Q: What does r²SCAN+rVV10 give for the ligand transfer F* + AlCl(CH3)2 → Cl* + AlF(CH3)2, which hands Cl to a top Al atom (originally bonded to 4 F and 2 O) on glassy AlOF (lateral cell area of 1.39 nm²) (remark: this method missed its lab check on barriers; a higher saddle may lie on the way; a lower path may exist; a more strongly bound state lies off this path; one site of one small amorphous model; the barrier may be largely the molecule's release from another site; the starting site has a lower form)?
A: The overall activation barrier including product desorption (maximum energy increase from any state to a subsequent one) is 2.23 eV.

Q: What does BEEF-vdW on rescaled rev-vdW-DF2 geometries give for outward diffusion of F at the Si-terminated ZrSi2(021) surface (axes c < a < b, the most weakly bound atom of an adsorbed layer of 9.8 F atoms/nm² (6 per cell), with the others left on the surface, from its most stable site up to 2.58 Å deep to that on the surface) (remark: not checked against measurements; metastable, as a structure with a displaced host atom lies lower; a whole plane shifted sideways, so it may depend on the slab's size; a lower minimum on the inner side makes the barrier from there higher; the saddle leads to a state with another adatom moved)?
A: The overall energy barrier without zero-point correction is 1.21 eV.

Q: What does rev-vdW-DF2 give for inward diffusion of H at the Sc-terminated ScSi(010) surface (axes c < a < b, the most weakly bound atom of an adsorbed layer of 10.3 H atoms/nm² (6 per cell), with the others left on the surface, from its most stable site on the surface to that up to 2.15 Å deep) (remark: not checked against measurements)?
A: The overall energy barrier without zero-point correction is 1.00 eV, the zero-point energy correction to the barrier is -0.01 eV and the kinetic prefactor (300 °C) is 9.4e+12 s⁻¹.

Task: estimate the rev-vdW-DF2 result for inward diffusion of H at the Ti(0001) surface (1.9 H atoms/nm², from its most stable site on the surface to that up to 2.15 Å deep) (remark: this method missed its lab check; magnetic, but relaxed without spin).
Answer: overall energy barrier without zero-point correction 0.98 eV, zero-point energy correction to the barrier -0.02 eV and kinetic prefactor (300 °C) 1e+13 s⁻¹